| compound | system | functional | remark | EFS relative to neutral DB + NH3(g) [eV] |
|---|---|---|---|---|
| trivalent silicon defect bonded to three carbon atoms near the interface of SiO2 on the polar faces of 4H-SiC | 0.8 Å into the 4H-SiC from interface 1, the Si face, (0001), of 4H-SiC against SiO2, total charge 0, reaction: Si• + NH3 → Si-NH2 + H | DFT-HSE06 | one path at one site in one model; an end point may not be fully relaxed; not checked against measurements | 2.21 |
| DB_Si (Ge2O back-bond configuration) near the Si0.75Ge0.25(001)/SiO2/HfO2 interface (Si0.75Ge0.25 at the in-plane lattice constant of Si) | 0.4 Å into the Si0.75Ge0.25 from interface 4, the lower (001) face of Si0.75Ge0.25 against SiO2, total charge 0, reaction: Si• + NH3 → Si-NH2 + H | LC-ωPBE | one path at one site in one model; the bonds that change differ from those named; the end was held apart, and is no minimum; the released atom ends up bonded, not free; not checked against measurements | 0.27 |